When isolated bromine adatom on an unsupported 2H-WSe$_2$ monolayer is calculated with DFT-HSE06 (remark: not checked against measurements), the ΔE$_f$ (q = 0, solid Br reference) is 0.66 eV.
When interstitial Mo inside the layer in free-standing monolayer MoS2 (2H) under 2% biaxial compression is calculated with DFT-HSE06 (remark: the same atoms are lower as another defect; not checked against measurements), the zero-charge defect formation energy, bcc molybdenum metal reservoir is 5.17 eV, the E$_f$ (q = 0, Mo-rich) is 5.17 eV and the E$_f$ (q = 0, S-rich) is 8.05 eV.